1. HfTa2Nb3N6 (P-6m2), neutral Hf-on-Ta antisite, 48-atom cell: PBEsol average DOS within approximately ±0.4 eV of the Fermi level 0.243 states/eV per atom
2. CuIn2Se3Cl (P1), neutral Cu vacancy, 35-atom cell, from the pure elements: SevenNet-0 (machine-learned potential) ΔE<sub>f</sub> 0.58 eV
3. NiCuAl<sub>2</sub>(1 1 0) (#225), 10.3 Å thin film: HSE06 (remark: doubtful) average DOS within approximately ±0.2 eV of the Fermi level 0.267 states/eV per atom
4. Y<sub>2</sub>NiGe(0 1 0) (#11), 6.1 Å thin film: r2SCAN+rVV10 work function 3.37 eV